Computed values

With r²SCANh, we obtain for the scandium nitride ScN [P6_3/mmc, hexagonal] (started as NiAs type) a theoretical smallest direct gap of 1.037 eV. Experimentally, ScN (rock-salt, Fm-3m) has a smallest direct gap of 2.1 eV.